We ran r²SCAN shifted to the HSE06 gap on SrV2O6 (C2/m, #12) and found that its direct optical absorption onset E_onset at 1 μm⁻¹ is 4.63 eV, its calculated absorption onset energy minus bandgap is 0.06 eV, its direct optical absorption onset E_onset at 10 μm⁻¹ is 4.67 eV, its 589 nm absorption coefficient due to k-conserving transitions is 0.00 per μm and its limiting efficiency of a 0.5-micrometre-thick solar cell based on the direct absorption spectrum is 0.0 %.